Calculated properties

r²SCAN run on Fd-3m Ge_(1−x)Al_x with x = 1.85% (8.1×10²⁰ substitutional Al atoms per cm³), periodic array of neutral dopants, at the undoped r2SCAN lattice, no spin-orbit coupling, conduction band edge taken at L (remark: not checked against measurements) finished: shift of the valence band edge on doping (aligned at the host's cores) = 0.087 eV, spectral weight kept by the valence band edge = 97 %, share of the valence band edge on Al = 1.7 %, shift of the conduction band edge on doping (aligned at the host's cores) = 0.076 eV, spectral weight kept by the conduction band edge = 97 %, share of the conduction band edge on Al = 0.5 %